Calculated properties

DFT-r2SCAN gives HfSnO₄ in I4̄m2, no. 119 (calculated at 300 K) a frequency below which heat is carried in 100 nm grains (50%) of 102 cm-1 and a frequency below which heat is carried in 100 nm grains (90%) of 272 cm-1.